Computed values

cluster of 4 tin atoms on an octahedrally coordinated (1T) SnS2 monolayer, most stable configuration found, no reaction with the surface by rev-vdW-DF2 (remark: the same calculation in r2SCAN+rVV10 missed its lab check; the program warned about an electronic state) -> binding energy per atom against free atoms (positive if bound) 2.91 eV
Ru_6 cluster on the hydroxylated (-111) surface of monoclinic HfO2 with 2.3 nm⁻² terminal OH and 2.3 nm⁻² bridging OH, most stable configuration found, no reaction with the surface by HSE06+D3(BJ)//r2SCAN+rVV10 (remark: the same calculation in r2SCAN+rVV10 missed its lab check; rests on an intact structure that is metastable against reacting with the surface) -> binding energy per atom against free atoms (positive if bound) 3.56 eV
Nb ad-cluster of 2 atoms on Ta(110), most stable configuration found, no reaction with the surface by GGA-PBEsol (remark: the same calculation in r2SCAN+rVV10 missed its lab check; the program warned about an electronic state) -> binding energy per atom against free atoms (positive if bound) 6.90 eV
Nb_3 on clean α-Al2O3(0001), most stable configuration found, no reaction with the surface by rev-vdW-DF2 (remark: the same calculation in r2SCAN+rVV10 missed its lab check; a much lower form may have been missed; the program warned about an electronic state; the heaped form may be barely stable, or a saddle) -> binding energy per atom against free atoms (positive if bound) 5.02 eV
a 6-atom Sb cluster on 4H-SiC(0001), with one H on each top Si atom, lowest form found, unreacted with the surface by HSE06+D3(BJ)//r2SCAN+rVV10 (remark: the same calculation in r2SCAN+rVV10 missed its lab check) -> binding energy per atom against free atoms (positive if bound) 2.45 eV, energy to split into adsorbed clusters of 4 and 2 atoms 1.63 eV
Pt_2/β-Si3N4(10-10), NH2 density 4.5 nm⁻², NH density 4.5 nm⁻², most stable configuration found, no reaction with the surface by rev-vdW-DF2 (remark: the same calculation in r2SCAN+rVV10 missed its lab check; may include a change of the surface itself; a lower flat form between the capping groups may have been missed; the program warned about an electronic state) -> binding energy per atom against free atoms (positive if bound) 3.33 eV